Crystal & Case & Method & Result \\
\hline
ferroelectric orthorhombic ZrO2 & Re_Zr center & r2SCAN & minimum Re–O interatomic distance in charge state -1 2.03 angstrom; Re displacement from the ideal lattice site, charge state -1 0.45 angstrom; minimum Re–O interatomic distance in charge state -2 2.06 angstrom; Re displacement from the ideal lattice site, charge state -2 0.59 angstrom; minimum Re–O interatomic distance in charge state -3 2.07 angstrom; Re displacement from the ideal lattice site, charge state -3 0.70 angstrom \\
MgO & Re_Mg center & DD-RSH-CAM & minimum Re–O interatomic distance in charge state +2 2.03 angstrom; Re displacement from the ideal lattice site, charge state +2 0.00 angstrom; minimum Re–O interatomic distance in charge state +1 2.05 angstrom; Re displacement from the ideal lattice site, charge state +1 0.01 angstrom; minimum Re–O interatomic distance in charge state 0 2.16 angstrom; Re displacement from the ideal lattice site, charge state 0 0.00 angstrom \\